Simulation summary

Formula; Space group; Case; Method; Lattice constant a [Å]; Lattice constant b [Å]; Lattice constant c [Å]; Density [g/cm³]; Mean distance to the nearest neighbour [Å]; Shortest distance from Mo to its first shell of neighbours [Å]
orthorhombic TiMo3S4Se4; Pmm2; +2% biaxial strain in the (010) plane; r2SCAN+rVV10; 3.328; 12.55; 5.799; 5.346; 2.484; 2.444